DFT results

Crystal, Space group, Case, Method, Remark, Highest zone-center phonon [cm-1]
CuGaSnTe4, I-4, -, LDA, without LO-TO splitting, 206
rock-salt hafnium carbide, -, -, PBEsol, without LO-TO splitting, 453
Fe4HfSi3, P4/mmm, -, HSE06, without LO-TO splitting, 471
TaW3, Immm, "+2% (001) biaxial strain, out-of-plane dimension fixed", PET-OMAD-S (machine-learned potential), without LO-TO splitting, 194
LiC2Se2, C2/m, -, HSE06, without LO-TO splitting, 1475
Mg3W2N6, I4/mmm, -, SevenNet-l3i5 (machine-learned potential), without LO-TO splitting, 1058
Zr3N2, R-3m, pressurized to 3 GPa, PBEsol, without LO-TO splitting, 505
LiY2O3H, Immm, -, r²SCAN, without LO-TO splitting, 1643
CsAlSe2, Ama2, on the lattice of CsAlTe2, PBEsol, without LO-TO splitting, 400
FeSi2, P4/mmm, +1% uniaxial strain along [001], rVV10, without LO-TO splitting, 513
Y2C3N6, C2/m, "biaxial ε_∥ = -3%, (001) plane", PET-OMAD-S (machine-learned potential), without LO-TO splitting, 2109
AgCu2AsTe4, I-42m, "biaxial ε_∥ = +0.8%, (001) plane", PBEsol, without LO-TO splitting, 192
Li2Ga2Se3Te, C2, "+2% (010) biaxial strain, out-of-plane dimension fixed", r²SCAN, without LO-TO splitting, 313
In4N2PSb, Cm, -, PBEsol, without LO-TO splitting, 495
RhPdZnAl, P4mm, +1.5% uniaxial strain along [110], PBEsol, without LO-TO splitting, 328
CuAu-ordered Ga0.5Al0.5N, -, -, r²SCAN, without LO-TO splitting, 709